First-principles data

formula	space group	system	theory	remark	result
rhombohedral Sb2Te3	R-3m	La on Sb's site	HSE06	this method missed its lab check	only stable charge state 0.00 e
a-InGaZnO4 model prepared by cooling at 270 K/ps	-	Zn atom (bonded to 4 O at 1.90 to 2.01 Å) (the higher in coupling of 2 such), melt-quench model no. 5, without defects	r2SCAN with semicore states	such values missed their lab check; a learned potential made the glass	⁶⁷Zn quadrupolar coupling constant C_Q 19.5 MHz
Ru(C6H6)(tmm) adsorbed on Ru(0001) precovered with 12.6 O per nm²	-	1.59 nm² cell, tmm: trimethylenemethane	rev-vdW-DF2	includes a transfer of charge that depends on the cell, and is probably overstated	total net Bader charge summed over the adsorbate atoms 0.59 e; work function change upon adsorption, ΔΦ -1.77 eV; highest harmonic vibrational frequency of the adsorbate 3147 1/cm
beta-Ga2O3	C2/m	interstitial Pt	r2SCAN	this charge state isn't settled	nearest-neighbor Pt-O distance (charge state +5) 1.95 Å; nearest-neighbor Pt-O distance (charge state +4) 1.99 Å; nearest-neighbor Pt-O distance (charge state +2) 1.98 Å; nearest-neighbor Pt-O distance (charge state 0) 1.98 Å
Ge2Sc	Cmcm, #63	grain-boundary-free, perfectly rough surfaces (p = 0), orientationally averaged	r2SCAN + a Boltzmann size-effect model	not checked against measurements; its bulk resistivity comes from a calculation that missed its lab check	thin-film resistivity at 295 K and 5 nm thickness 35.3 μΩ·cm; thin-film resistivity at 295 K and 10 nm thickness 28.2 μΩ·cm; thin-film resistivity at 295 K and 20 nm thickness 24.6 μΩ·cm; thin-film resistivity at 295 K and 50 nm thickness 22.5 μΩ·cm
gaseous c-C4H3F5	-	name: 1,1,2,2,3-pentafluorocyclobutane	ωB97M-V//ωB97X-D3(BJ)	-	change in cation energy upon geometry optimization from the neutral structure -1.31 eV
initially bare Si0.5Ge0.5(100), with buckled dimers (p(2×2)), after adsorbing 3.3 HF per nm²	-	1.23 nm² cell	HSE06//r2SCAN+rVV10	one random arrangement of the alloy; r2SCAN+rVV10 missed its lab check on level shifts	vacuum-level shift ΔE_vac from the unmodified surface, with the slab-interior potential as reference 0.49 eV
low-cristobalite SiO2(101) (single-silanol coverage: 4.9 nm⁻²)	-	band of the C-C stretch of CH bonded to two C and Ru (mixed with the bend of CH bonded to two C and Ru; the higher in wavenumber of 2 such; one mode per cell) at the reacting site after the step O-H* + Ru(EtCp)(dmpd) → O-Ru(EtCp)* + Hdmpd (dmpd = 2,4-dimethylpentadienyl), 1.6 nm² surface cell	PBEsol	the product may have lower forms	⟨d⟩ of the stretching bonds 1.441 Å
Mo	Im-3m	W migration by the vacancy mechanism, on Mo's site, paired with a vacancy of Mo	optB86b-vdW on r2SCAN geometries	not checked against measurements	migration energy for three-dimensional diffusion 1.42 eV; highest saddle-point energy for solute jumps, relative to the most stable solute–vacancy pair 1.42 eV; E_b(solute–vacancy), with E_b > 0 for attraction 0.00 eV
Co_ad on free-standing ML 2H-MoSe2	-	-	dielectric-dependent range-separated hybrid r2SCAN	the defect holds the carrier little better than the perfect sheet does; such values missed their lab check	(0/−1) charge transition level above the VBM 2.46 eV; (0/−1) charge transition level below the CBM -0.03 eV; (0/-1) charge transition level relative to the vacuum level -3.52 eV
initially bare TiN(100), then modified (N replaced by O: 5.6 per nm²)	-	recoil ejection of O from the surface, kick along the outward normal to the O atom, which has 5 O-Ti bonds to the surface and lies 0.16 Å below the highest atom, 0.71 nm² cell at 0 K	r2SCAN+rVV10 on r2SCAN geometries	not checked against measurements	vertical dissociation energy for removing a neutral oxygen atom at fixed geometry 8.33 eV
hydroxylated α-Al2O3(0001) slab carrying 15.3 bridging OH groups per square nanometer of surface	-	C atom (bonded to H, 2 C and Mg; one of 5 alike) of intact adsorbed MgCp2, coverage 0.73 × 10¹⁴ cm⁻²	r2SCAN+rVV10	partly dissociated, with a bond stretched by over 18%	C–H bond length 1.08 Å; r(C-C) 1.41 Å; C–Mg bond length 2.44 Å; height above the topmost non-hydrogen atom of the adsorbate-free surface 3.6 Å